DFT results

Calculations on Ga₃Al (space group I4/mmm) with DFT-LDA yield a density of states within about 0.2 eV of the Fermi level of 0.393 states/eV per atom and a mean Fermi velocity of 14.55 10⁵ m/s. Calculations on BaPbTi₂S₆ (space group P4/mmm) with revTPSS yield a density of states within about 0.2 eV of the Fermi level of 0.246 states/eV per atom. With GGA-PBE, we obtain for L10 TiGa (+2.4% isotropic strain within the (001) plane) a density of states within about 0.2 eV of the Fermi level of 0.802 states/eV per atom, a mean Fermi velocity of 3.943 10⁵ m/s, an energy relative to the unstrained cell of 8.306 meV/atom and a mean in-plane stress, positive in tension of 3.614 GPa. Calculations on Zr₂NSe (space group P4/mmm) (at the lattice parameters of Zr₂NS) with MS2 yield a density of states within about 0.2 eV of the Fermi level of 0.522 states/eV per atom and a mean Fermi velocity of 7.798 10⁵ m/s. With revPBE, we obtain for HfZrNbN₃ (space group I4mm) (+1.6% isotropic strain within the (001) plane) a density of states within about 0.2 eV of the Fermi level of 0.372 states/eV per atom. With r²SCAN, we obtain for CaRu2ZrO6 (space group R32) a density of states within about 0.2 eV of the Fermi level of 0.384 states/eV per atom, a spin polarisation near the Fermi level of -98.79 % and a largest spin moment on one atom of 0.780 μB. Calculations on MgCuPCl (space group Pmm2) with GGA-PBE yield a density of states within about 0.2 eV of the Fermi level of 0.256 states/eV per atom and a mean Fermi velocity of 4.696 10⁵ m/s. Calculations on a two-dimensional crystal of CuScAsCl with LDA (VWN) yield a density of states within about 0.2 eV of the Fermi level of 0.940 states/eV per atom. Calculations on ScMg3 (space group Pm-3m) (on the lattice of ScIn3) with AM05 yield a density of states within about 0.2 eV of the Fermi level of 0.887 states/eV per atom, a shear modulus (Hill average) of 17.54 GPa, a Young's modulus (Hill average) of 46.96 GPa, an elastic constant C11 of 51.54 GPa, an elastic constant C12 of 47.13 GPa and an elastic constant C44 of 48.38 GPa. Calculations on LaMnRuSi₂ (space group I4̄m2) (+3% [100] uniaxial strain, lateral dimensions fixed) with GGA-PBEsol yield a density of states within about 0.2 eV of the Fermi level of 0.511 states/eV per atom, a spin polarisation near the Fermi level of -8.69 %, a largest spin moment on one atom of 2.479 μB, an energy relative to the unstrained cell of 10.26 meV/atom and a uniaxial stress, positive in tension of 6.428 GPa. With GGA-PBE, we obtain for CoPtCu₆ (space group P6̄m2) (+0.75% isotropic strain within the (0001) plane) a density of states within about 0.2 eV of the Fermi level of 0.823 states/eV per atom, a spin polarisation near the Fermi level of -61.75 %, a largest spin moment on one atom of 1.587 μB, an energy relative to the unstrained cell of 1.114 meV/atom and a mean in-plane stress, positive in tension of 2.129 GPa. With GGA-PBEsol, we obtain for ErZnPb (space group F-43m) (-3% biaxial strain in the (001) plane) (remark: not the ground state) a density of states within about 0.2 eV of the Fermi level of 2.293 states/eV per atom, a mean Fermi velocity of 0.794 10⁵ m/s, a spin polarisation near the Fermi level of -89.86 %, a largest spin moment on one atom of 2.348 μB, an energy relative to the unstrained cell of 15.79 meV/atom and a mean in-plane stress, positive in tension of -3.644 GPa.